{"formula": "surface step TiCl_ads → Ti_ads + Cl_ads on Al3Ti(110) (Al-terminated) with 5.7 Al(CH3) per nm² preadsorbed", "case": "surface cell area 1.4 nm²", "xc": "RPBE//rev-vdW-DF2", "remark": "the layer has a lower arrangement that the search missed; the search may have missed a lower arrangement of the layer; no saddle, and the path may rise further", "top of the proposed energy profile, referenced to the adsorbed reactant [eV]": 0.86}